DFT results

CuGaSSe in I212121, neutral Ga-on-S antisite, 32-atom cell, from the pure elements by DFT-PBEsol -> E_form 2.6 eV
ZrHfSr2O6 in P4/mbm, No. 127, neutral Hf vacancy (V_Hf), 40-atom cell, from the pure elements by PET-OMat-S (machine-learned potential) -> E_form 16.6 eV
HfTiCN in R-3m, No. 166, neutral N-on-C antisite defect (N_C), 32-atom cell, from the pure elements by DFT-r2SCAN (remark: doubtful: it includes the strain energy of another functional's geometry) -> E_form -1.9 eV
fluorite-type nickel disilicide, neutral N at an interstitial site (N_i), 24-atom cell, Si-rich by DFT-PBEsol -> E_form 1.6 eV
ZnHgTe2 in P3m1, No. 156, neutral Hg-on-Te antisite defect (Hg_Te) (next to 3 Hg and 1 Zn), 36-atom cell, from the pure elements by DFT-PBEsol -> E_form 1.4 eV
SnSi4C5 in R3m, No. 160, neutral C vacancy (V_C) (site 5 of 5), 30-atom cell, from the pure elements by MACE-MPA-0+D3(BJ) (machine-learned potential) -> E_form -0.7 eV
SnSi7 in R3, No. 146, neutral Sn vacancy (V_Sn), 32-atom cell, Si-rich by DFT (LDA) (remark: doubtful: it includes the strain energy of another functional's geometry) -> E_form 3.4 eV
TaWTe4 in P-6m2, neutral W vacancy, 24-atom cell, from the pure elements by DFT-PBE (remark: doubtful: it includes the strain energy of another functional's geometry) -> E_form 2.0 eV
GeBi2Sb2Te7 in P3m1, neutral Sb vacancy (site 1 of 2), 36-atom cell, from the pure elements by rev-vdW-DF2 -> E_form 2.1 eV
CdMg5O6 in C2/m, No. 12, neutral Mg vacancy (V_Mg) (site 1 of 3), 24-atom cell, from the pure elements by MACE-MPA-0 (machine-learned potential) -> E_form 6.9 eV
AlInPAs in P3m1, No. 156, neutral Al vacancy (V_Al), 36-atom cell, from the pure elements by optB86b-vdW (remark: doubtful: it includes the strain energy of another functional's geometry) -> E_form 3.7 eV
Co4NiAl5 in P4/m, neutral Al vacancy (8-fold site), 30-atom cell, from the pure elements by DFT-PBE -> E_form 3.0 eV